Compound & Space group & Case & Method & Remark & Result \\
\hline
SiO$_{2}$ on (001)-oriented Si with 1.5% compressive biaxial strain applied & - & Si atom (bonded to 4 Si at 2.31 to 2.34 Å; 4.4 Å from the defect's centre; 7.7 Å into the Si from the interface) at interstitial H (charge -1; 9.0 Å into the Si from the interface) in a stack & HSE06 ΔSCF & atoms' shifts narrowly missed their lab check; one small model of the interface; the frozen core made Si's shifts 12% too large in test molecules & core-level Si 2p binding-energy shift (relative to the same atom without the defect) -0.32 eV \\
gas-phase reaction InMe2(CH2Ph) → InMe2 + CH2Ph & - & - & a collision-limit estimate on CCSD(T)//PBE0-D3(BJ) & not checked against measurements & log10 of an upper bound on the high-pressure rate constant in s⁻¹ (200 °C) -5.2; log10 of an upper bound on the high-pressure rate constant in s⁻¹ (300 °C) -0.8; log10 of an upper bound on the high-pressure rate constant in s⁻¹ (400 °C) 2.2 \\
thermal ALD of RhSi on Si-terminated MnP-type RhSi(011) (axes b < a < c) from [RhCl(CO)2]2, then SiH4, then H2 & - & doses: 10 Pa for 2 s then 100 Pa for 10 s then 100 Pa for 10 s, with 5 s purges & a mean-field microkinetic model on rev-vdW-DF2 (worse than guessing on published processes) & this model missed its lab check; growth from the precursor alone may be false; the model has no sink for the precursor's carbon, so any that stays limits growth; some by-products' volatility is assumed; saturation is unsure, as dense layers rebuild the surface; self-limited growth & net Rh growth per cycle (200 °C) 3.9 atoms/nm²; net Si growth per cycle (200 °C) 5.2 atoms/nm² \\
scission of surface-bound CCHC into surface-bound CHC and a carbon adatom on Ir(111) & - & - & RPBE//rev-vdW-DF2 & - & activation barrier from the adsorbed reactant 1.25 eV \\
monoclinic (P21/c) Hf0.5Zr0.5O2 with Ba on 9.38% of the cation sites and compensating vacancies on 4.69% of the O sites & - & stress-free, one quasi-random Zr15Hf14Ba3O61 cell & r2SCAN+rVV10 & not checked against measurements & mean optical permittivity 4.65 \\
formation of [TiF$_{5}$(OH)]²⁻ from [TiOF$_{4}$]²⁻ and HF in aqueous solution & - & - & ωB97M-V/SMD//B3LYP-D4 with no outer waters & not checked against measurements, and ωB97M-V/SMD's mean absolute error on binding constants is 8.1 log units & log10 of the equilibrium constant at 25 °C 9.1; standard Gibbs energy of reaction at 25 °C -51.7 kJ/mol \\
gas-phase dissociation LaCl2(OiPr) → LaCl(OiPr) + Cl & - & - & PBE0-D3(BJ)//ωB97X-D3(BJ) & not checked against measurements & bond dissociation energy at 0 K 5.20 eV \\
reaction Ti(CH$_{3}$)* + H* → Ti* + CH$_{4}$* on N/Ti-terminated TiN(100) & - & - & optB88-vdW//rev-vdW-DF2 & this method puts whole depositions too far uphill & reaction energy (each species adsorbed separately) -0.06 eV \\
AlN (aluminum nitride) & P6$_{3}$mc & substitutional Bi on the N site at the (11$\bar{2}$0) prismatic stacking fault, 1/2[1$\bar{1}$01] shift, net charge 0 in units of the elementary charge & r²SCAN & not checked against measurements & segregation energy (on the site nearest the fault plane, negative if bound) -1.714 eV \\
homogeneous gas reaction in which CuCl and Si$_{2}$H$_{6}$ swap ligands to yield CuH and SiH$_{3}$SiH$_{2}$Cl & - & - & ωB97X-D3(BJ) & - & Cu-Cl distance (reacting bond in the first reactant) 2.08 Å; Cu-Cl Mayer bond order (reacting bond in the first reactant) 0.94; Hirshfeld charge on the Cu in the first reactant 0.42 e; Si-H distance (reacting bond in the second reactant) 1.49 Å; Si-H Mayer bond order (reacting bond in the second reactant) 0.95; Hirshfeld charge on the Si at the reaction site in the second reactant 0.2 e \\
alpha-aluminium oxide & - & Al$_{i}$ center, charge +2, spin 1/2, about C3 symmetry, nucleus: Al with 3 O at 1.77 Å and 1 Al at 2.25 Å, with the most spin & HSE06 & this charge is never the stable one; the isotropic part lacks core polarization & principal ²⁷Al hyperfine value (smallest in size) 1274 MHz; principal ²⁷Al hyperfine value (middle in size) 1274 MHz; principal ²⁷Al hyperfine value (largest in size) 1418 MHz \\
a 4-layer stack of BN in Ab Bc Ca Bc stacking & - & sites lettered from the bottom, anions in capitals & rev-vdW-DF2 & not checked against measurements & valence band maximum relative to the vacuum above -5.897 eV; conduction band minimum relative to the vacuum above -1.748 eV \\
CdSe (cadmium selenide) & F$\bar{4}$3m & twin lamella with a thickness of 3d (d = interplanar spacing) on (111), for the pair of bounding faces & HSE06 on r2SCAN geometries & - & step in an electron's potential energy across the fault (going towards the cation face) 0.056 eV \\
β-Si3N4(0001) with 6.0 OH and 6.0 NH per nm² & - & reaction O-H* + Ru(EtCp)2 → O-Ru(EtCp)* + EtCpH (Ru(EtCp)2 = bis(ethylcyclopentadienyl)ruthenium) at a full inhibitor layer of (dimethylamino)trimethylsilane (bound by SiMe3(NMe2) + H* → SiC3H9* + C2H7N; 2.0 per nm²), less one molecule per cell,, 1.50 nm² cell & rev-vdW-DF2//r2SCAN+rVV10 & not checked against measurements; from a constrained structure, not a true saddle; the slab has a lower form & transition-state energy (relative to the separated reactants) 0.20 eV; activation barrier (from the adsorbed state) 1.19 eV; shift of the transition-state energy by the inhibitor (inhibited less uninhibited surface, each at its best site) -0.65 eV \\
clean Co(0001) surface & - & reaction Hacac → C5H7O2* + H* (by C-H scission; Hacac = acetylacetone (enol)), 0.84 nm² supercell, gas pressure 10 Pa & transition-state theory on optB88-vdW//r2SCAN+rVV10 & r2SCAN+rVV10 missed its lab check on sticking probabilities & Arrhenius activation energy of the reaction from the adsorbed state (250 °C) 0.28 eV; log10 of the rate constant of the reaction from the adsorbed state in s⁻¹ (250 °C) 9.7; log10 of the reverse rate constant in s⁻¹ (250 °C) 6.6; log10 of the reaction probability per collision (250 °C) -0.3 \\
Mo (molybdenum) & Im$\bar{3}$m & suspended (110)-oriented film, 1.78 nm in thickness,, 8 atomic layers thick, top surface covered by an ordered fluorine overlayer at 7.1 atoms nm⁻² & r²SCAN & not checked against measurements & adsorption energy per F atom (against ½ F2, negative if bound, without zero-point energy) -4.29 eV \\